Formula  System  Method  Remark  Result
a-Ta2O5 (4.7 OH/nm²)  reaction [C6H5N]H* + Ru(EtCp)2 → [C6H5N]Ru(EtCp)* + EtCpH (Ru(EtCp)2 = bis(ethylcyclopentadienyl)ruthenium) at a full inhibitor layer of aniline (bound by aniline + OH* → C6H6N* + H2O; 3.9 per nm²), 1.27 nm² of surface per supercell  r²SCAN+rVV10  not checked against measurements; a higher saddle may lie on the way; a spectator ligand has slipped on or left its metal; an unconfirmed saddle; one patch of a glass that a learned potential made; the slab has a lower form  ETS relative to the separated reactants 3.09 eV; reaction barrier from the adsorbed state 3.80 eV
InGaZnO4 (amorphous)  Ga atom (neighbours O at 1.80, 1.83 and 1.84 Å; H at 1.66 Å; nearest metal Zn at 2.91 Å; 1.66 Å from the defect) at an O vacancy holding one H (charge +1; as H on metal; the missing O was bonded to 1 In, 1 Ga and 1 Zn; nearest metals Ga at 2.0 Å, Zn at 2.0 Å, In at 2.5 Å, Zn at 3.2 Å and In at 3.4 Å)  LAK on r²SCAN geometries  such values missed their lab check; a learned potential made the glass  ⁷¹Ga quadrupolar coupling constant C_Q 13.1 MHz; asymmetry parameter of the nuclear quadrupole interaction 0.60
CH3OH on Ir(111)  -  optB88-vdW//rev-vdW-DF2  the same calculation in rev-vdW-DF2 missed its lab check  binding energy to the surface (negative if bound) -0.73 eV; formation energy relative to CH4(g), H2O(g) and H2(g) 0.43 eV
Ni(tmeda)Cl2 adsorbed on Si-terminated NiSi2(111)  tmeda: tetramethylethylenediamine  rev-vdW-DF2  this method missed its lab check on binding energies; some starts fell apart, so it may be short-lived  Gibbs adsorption energy within the harmonic approximation at 200 °C and 10 Pa -0.30 eV; Gibbs adsorption energy within the harmonic approximation at 300 °C and 10 Pa -0.04 eV; Gibbs adsorption energy within the harmonic approximation at 400 °C and 10 Pa 0.22 eV